Calculated properties

1. low-cristobalite SiO<sub>2</sub>(101) (single-silanol coverage: 4.9 nm⁻²), band of the rock of CH3 bonded to C (the higher in wavenumber of 2 such; one mode per cell) at the reacting site after the step O-H* + Hf(MeCp)2Me(OMe) → O-Hf(MeCp)Me(OMe)* + MeCpH, 1.6 nm² cell: r2SCAN+rVV10 (remark: the product may have lower forms) band composition (share of the assigned motion) 77 %
2. O-covered Mo(110) (2×1, 0.5 ML, threefold hollows), band of the antisymmetric deformation of CH3 bonded to N (3 modes per cell) at the reacting site after the step SiMe3(NMe2) → SiMe3* + NMe2*, 1.1 nm² cell: r2SCAN+rVV10 (remark: the product may have lower forms) band composition (share of the assigned motion) 73 %
3. HfO<sub>2</sub>(-111) (monoclinic, hydroxylated, terminal OH 2.3/nm², bridging OH 2.3/nm²), band of the bend of OH bonded to two Hf (mixed with the antisymmetric Mo-O stretch of O bonded to Hf and Mo; the 3rd highest in wavenumber of 4 such; one mode per cell) at the reacting site before the step O-H* + O-MoO2Cl* → (O)2MoO2* + HCl (earlier: MoO2Cl2 binds at O-H and loses Cl as HCl), 1.3 nm² cell: r2SCAN+rVV10 (remark: other bonds also changed, which the equation doesn't show) band composition (share of the assigned motion) 64 %
4. β-Si<sub>3</sub>N<sub>4</sub>(0001) (NH<sub>2</sub>: 6.0 nm⁻², NH: 6.0 nm⁻²), band of the twist of CH2 bonded to C and N (the higher in wavenumber of 2 such; one mode per cell) at the reacting site before the step N-Hf(NH2)(NEtMe)2* + NH3 → N-Hf(NH2)2(NEtMe)* + HNEtMe (earlier: Hf(NEtMe)4 binds at N-H and loses NEtMe as HNEtMe, then NH3 replaces the grafted group's NEtMe with NH2, releasing HNEtMe), 1.5 nm² cell: r2SCAN+rVV10 band composition (share of the assigned motion) 66 %